Computed values

TiNi₅ (space group F4̄3m) by SevenNet-l3i5 (machine-learned potential) => formation energy -0.28 eV per atom
Pd₄Te₃SeCl₈ (space group Cm) by MACE-MPA-0+D3(BJ) (machine-learned potential) => formation energy -0.57 eV per atom
Ge3H10Cl2N2O4 (space group P-1) by LDA (remark: doubtful: it includes the strain energy of another functional's geometry) => formation energy -0.28 eV per atom
Al₇As₅Sb₂ (space group R3m) by PET-OMAD-S+D3(BJ) (machine-learned potential) => formation energy -0.24 eV per atom
ScMg3AlO6 (space group R3m) by GGA-PBEsol => formation energy -3.00 eV per atom
Fe₂Ru₂Pt₄Ni₅ (space group Cm) by GGA-PBEsol => formation energy 0.01 eV per atom
CdPbO₃ (space group R3̄) by HSE06 => formation energy -0.95 eV per atom
Zr₃Ir₂RhAl₃ (space group P6̄2m) by optB88-vdW (remark: doubtful: it includes the strain energy of another functional's geometry) => formation energy -0.94 eV per atom
RhCu₇ (space group P2/m) by r²SCAN (remark: doubtful: it includes the strain energy of another functional's geometry) => formation energy 0.02 eV per atom
Sc₃PBi₂ (space group P3̄m1) by GGA-PBEsol => formation energy -0.97 eV per atom
ZrRhAl (space group P6̄2m) by PET-OMAD-S (machine-learned potential) => formation energy -0.87 eV per atom
ordered Hg₀.₈Cd₀.₂Se₀.₁S₀.₅Te₀.₄ (space group Cm) by r²SCAN => formation energy -0.22 eV per atom
Lu2ScInN (space group P4/mmm) by r²SCAN => formation energy -1.20 eV per atom
Sc₃BiO (space group Pm3̄m) by r²SCAN => formation energy -1.45 eV per atom
Ta₂HfS₄Te₂ (space group P3m1) by rev-vdW-DF2 => formation energy -0.94 eV per atom
TiFe₃Cd₂ (space group P4/mmm) by r²SCAN (remark: doubtful) => formation energy 0.19 eV per atom
CaInF₆ (space group Fm3̄m) by r²SCAN => formation energy -2.81 eV per atom
In3GaAl3P7 (space group R3m) by r²SCAN => formation energy -0.52 eV per atom
Ni₂GeS₄ (space group Fd3̄m) by GGA-PBEsol => formation energy -0.35 eV per atom
ordered ZnSn₀.₇₅Si₀.₂₅As₂ (space group C2) by HSE06 (remark: doubtful: it includes the strain energy of another functional's geometry) => formation energy -0.24 eV per atom
Mo₄Ni (space group Fmmm) by SOGGA => formation energy 0.04 eV per atom
GeTiO4 (space group C2) by LDA (remark: doubtful: it includes the strain energy of another functional's geometry) => formation energy -2.49 eV per atom
ScTaCo4Ga2 (space group P-6m2) by N12 (remark: doubtful: it includes the strain energy of another functional's geometry) => formation energy -0.36 eV per atom
B₂In₃N₄P (space group I4̄m2) by PET-OMAD-S (machine-learned potential) => formation energy 0.04 eV per atom